Calculated properties

BaCoRhGe₂ in I-4m2 was studied in SevenNet-l3i5 (machine-learned potential), where its formation energy per atom equals -0.57 eV atom⁻¹.

Within AM05, ordered Mg₀.₄Zn₀.₆S₀.₆Te₀.₄ in R3m is found to have a formation energy per atom of -0.75 eV atom⁻¹.

CdThBr₆ in C2/m was studied in PET-MAD-S 1.6+D3(BJ) (machine-learned potential), where its formation energy per atom equals -1.79 eV atom⁻¹.

Within DFT (r2SCAN), Sc₂RuCu₂ in I4/mmm is found to have a formation energy per atom of -0.45 eV atom⁻¹.

LiZrIrGe in F-43m was studied in RPA@r2SCAN, where its formation energy per atom equals -0.78 eV atom⁻¹.

Ru₄CuAl₅ in P4/mmm was studied in DFT (PBEsol), where its formation energy per atom equals -0.59 eV atom⁻¹.

CaVNiAs₂ in I-4m2 was studied in DFT (PBEsol), where its formation energy per atom equals -0.69 eV atom⁻¹.

Au₄Ga₃ in I4/mmm was studied in PET-OMat-S (machine-learned potential), where its formation energy per atom equals -0.17 eV atom⁻¹.

Within DFT (r2SCAN), Sc₇Ti in P-6m2 is found to have a formation energy per atom of 0.05 eV atom⁻¹.

BaHfN₂ in P4/nmm was studied in PET-OMat-S (machine-learned potential), where its formation energy per atom equals -1.40 eV atom⁻¹.

Within PET-MAD-S 1.6 (machine-learned potential), Ga₇P₂As₃Sb₂ in R3m is found to have a formation energy per atom of -0.36 eV atom⁻¹.

BiSO₃F in P2₁/m was studied in SevenNet-0 (machine-learned potential), where its formation energy per atom equals -1.55 eV atom⁻¹.